Simulation summary

| crystal | case | functional | remark | result |
|---|---|---|---|---|
| W (110), bare | (tert-butylimido)tris(dimethylamido)tantalum adsorbed on a full inhibitor layer of aniline (bound by aniline → C6H6N* + ½ H2; 2.7 per nm²), less one molecule per cell,, 1.48 nm² surface unit cell | transition-state theory on r2SCAN+rVV10 | not checked against measurements; its electronic state is in doubt; with estimated vibrations | Arrhenius activation energy of molecular desorption at 250 °C 1.09 eV; log10 of the desorption prefactor of the molecularly adsorbed species in s⁻¹ at 250 °C 19.8; log10 of the molecular desorption rate constant in s⁻¹ at 150 °C 6.8; log10 of the molecular desorption rate constant in s⁻¹ at 250 °C 9.3; log10 of the molecular desorption rate constant in s⁻¹ at 350 °C 10.9 |
| amorphous HfO2 surface with an OH density of 6.7 nm⁻² | H2O adsorbed on a full inhibitor layer of 1-hexyne (bound by BuCCH + OH* → C6H9* + H2O; 5.0 per nm²), 1.19 nm² surface unit cell | transition-state theory on HSE06-D3(BJ)//r2SCAN+rVV10 | r2SCAN+rVV10 missed its lab check on layers' densities and losses; one patch of a glass that a learned potential made; the reference surface relaxed to a lower form | Arrhenius activation energy of molecular desorption at 250 °C 0.72 eV; log10 of the molecular desorption rate constant in s⁻¹ at 150 °C 8.1; log10 of the molecular desorption rate constant in s⁻¹ at 250 °C 9.8; log10 of the molecular desorption rate constant in s⁻¹ at 350 °C 10.8; log10 of the molecular desorption rate constant in s⁻¹ at 450 °C 11.6 |
| Ru (0001), bare | bis(acetylacetonato)dicarbonylruthenium adsorbed on a full inhibitor layer of bis(dimethylamino)dimethylsilane (bound by SiMe2(NMe2)2 → SiC6H17N2* + ½ H2; 1.9 per nm²), less one molecule per cell,, 1.57 nm² surface unit cell | transition-state theory on optB88-vdW//r2SCAN+rVV10 | not checked against measurements; with estimated vibrations | Arrhenius activation energy of molecular desorption at 250 °C 2.42 eV; log10 of the molecular desorption rate constant in s⁻¹ at 150 °C -8.4; log10 of the molecular desorption rate constant in s⁻¹ at 250 °C -2.9; log10 of the molecular desorption rate constant in s⁻¹ at 350 °C 0.8 |
| α-cristobalite SiO2(101) with a surface NH2 density of 4.9 nm⁻² | bis(cyclopentadienyl)ruthenium adsorbed, 1.63 nm² surface unit cell | transition-state theory on HSE06-D3(BJ)//r2SCAN+rVV10 | not checked against measurements; the slab has a lower form; the surface is metastable, as it has a lower form | Arrhenius activation energy of molecular desorption at 250 °C 0.73 eV; log10 of the molecular desorption rate constant in s⁻¹ at 150 °C 7.7; log10 of the molecular desorption rate constant in s⁻¹ at 250 °C 9.4; log10 of the molecular desorption rate constant in s⁻¹ at 350 °C 10.5; log10 of the molecular desorption rate constant in s⁻¹ at 450 °C 11.3 |
| TiN(111), with a full layer of NH in the places of the next N | (cyclopentadienyl)tris(dimethylamido)hafnium adsorbed, 0.93 nm² cell | transition-state theory on rev-vdW-DF2//r2SCAN+rVV10 | not checked against measurements | Arrhenius activation energy of molecular desorption at 250 °C 0.68 eV; log10 of the molecular desorption rate constant in s⁻¹ at 150 °C 11.1; log10 of the molecular desorption rate constant in s⁻¹ at 250 °C 12.7 |
| Cu (110), bare | MoCl5 adsorbed on a full inhibitor layer of (dimethylamino)trimethylsilane (bound by SiMe3(NMe2) → SiC5H14N* + ½ H2; 1.9 per nm²), less one molecule per cell,, 1.08 nm² surface unit cell | transition-state theory on optB88-vdW//r2SCAN+rVV10 | not checked against measurements; the inhibitors move aside, over an unknown barrier; with estimated vibrations | Arrhenius activation energy of molecular desorption at 400 °C 4.02 eV; log10 of the molecular desorption rate constant in s⁻¹ at 250 °C -20.5; log10 of the molecular desorption rate constant in s⁻¹ at 400 °C -11.8; log10 of the molecular desorption rate constant in s⁻¹ at 550 °C -6.3 |
| OH-terminated a-MoO3 (4.1 OH/nm²) as a model for molybdenum native oxide | bis(ethylcyclopentadienyl)ruthenium adsorbed on a full inhibitor layer of aniline (bound by aniline + OH* → C6H6N* + H2O; 2.7 per nm²), less one molecule per cell,, 1.46 nm² surface unit cell | transition-state theory on rev-vdW-DF2//r2SCAN+rVV10 | not checked against measurements; one patch of a glass that a learned potential made; with estimated vibrations | Arrhenius activation energy of molecular desorption at 250 °C 0.72 eV; log10 of the molecular desorption rate constant in s⁻¹ at 150 °C 9.6; log10 of the molecular desorption rate constant in s⁻¹ at 250 °C 11.3; log10 of the molecular desorption rate constant in s⁻¹ at 350 °C 12.4 |
| bare c-TaN(100) (distorted) | bis(ethylbenzene)molybdenum adsorbed, 1.54 nm² surface unit cell | transition-state theory on optB88-vdW//r2SCAN+rVV10 | not checked against measurements; a structure isn't fully relaxed; its electronic state is in doubt; the adsorbed molecule has a nearly broken bond; the ideal slab's distortion is peculiar to this cell | Arrhenius activation energy of molecular desorption at 250 °C 1.44 eV; log10 of the molecular desorption rate constant in s⁻¹ at 150 °C 2.0; log10 of the molecular desorption rate constant in s⁻¹ at 250 °C 5.3; log10 of the molecular desorption rate constant in s⁻¹ at 350 °C 7.5; log10 of the molecular desorption rate constant in s⁻¹ at 450 °C 9.0 |
| Si(100)-(2×1), with one OH and one H on each dimer, and every OH on the same side of the row | MoCl5 adsorbed on a full inhibitor layer of (dimethylamino)trimethylsilane (bound by SiMe3(NMe2) + H* → SiC3H9* + C2H7N; 3.4 per nm²), less one molecule per cell,, 1.18 nm² cell | transition-state theory on optB88-vdW//r2SCAN+rVV10 | not checked against measurements; an electron may have moved between the precursor and the surface; with estimated vibrations | Arrhenius activation energy of molecular desorption at 400 °C 1.19 eV; log10 of the molecular desorption rate constant in s⁻¹ at 250 °C 4.9; log10 of the molecular desorption rate constant in s⁻¹ at 400 °C 7.5; log10 of the molecular desorption rate constant in s⁻¹ at 550 °C 9.1 |